chalcopyrite AgGaTe2 by DFT (PBEsol) => E_form -0.23 eV/atom; vs measured: formation enthalpy = -140.2 kJ/mol
ordered K1.5Na0.5BaSnO4 (space group P1) by LAK (remark: doubtful: it includes the strain energy of another functional's geometry) => E_form -2.00 eV/atom
vanadium manganese silicide VMnSi4 (space group C2/m) by DFT-LDA (remark: doubtful: it includes the strain energy of another functional's geometry) => E_form -0.44 eV/atom
In2Ga2SSe3 (space group P3m1) by SevenNet-l3i5+D3(BJ) (machine-learned potential) => E_form -0.51 eV/atom
Fe3Ni2 (space group R-3m) by DFT (PBE) => E_form 0.04 eV/atom
SnSi2Ge3 (space group Pmn21) by SCAN (remark: doubtful: it includes the strain energy of another functional's geometry) => E_form 0.07 eV/atom
Pt-Ag compound PtAg3 (space group Pm-3m) by DFT (PBEsol) => E_form 0.01 eV/atom
Sb3GaSe2S2Te2 (space group Cm) by rev-vdW-DF2 => E_form -0.25 eV/atom